According to DFT (PBEsol), an ordered alloy with V substituting for 1 of 16 W atoms in tungsten (W) [Im-3m] (charge-neutral W15V cell with Pm-3m symmetry) has a mean lattice constant a (of the host's cell) of 3.143 Å.